Simulation summary

Formula  System  Theory  Remark  Chemical shift of the iodine 3d5/2 binding energy relative to iodine bonded to silicon in SiH2I2 vapour, corrected by adding the work function of the adsorbate-free surface [eV]
bare NiSi(010), in the setting Pnma, whose b is the shortest axis  I atom (bonded to Si of the surface) of reacted SiH2I2 (split into SiH2 (on Ni and Si), I (on Ni) and I (on Si)), coverage 0.89 per nm²  RPBE ΔSCF on r2SCAN+rVV10 geometries  not checked against measurements; the thin slab distorts; the surface is metastable, as it has a lower form; other products may be lower  -2.77